Calculated properties

Task: estimate the PBEsol result for MnCu₄In (F4̄3m) (under uniaxial strain of +1% in the [110] direction).
Answer: total magnetic moment per atom 0.67 μB per atom